Q: What does PBEsol give for InSb-I(110) surface (film 11.5 angstroms in thickness)?
A: The surface energy per unit area is 0.45 J/m².

Task: estimate the RPBE result for B(C) (site 1 of 2) in 2H graphite (C) (1 out of 36) (remark: doubtful: it includes the strain energy of another functional's geometry).
Answer: energy of substitution 1.08 eV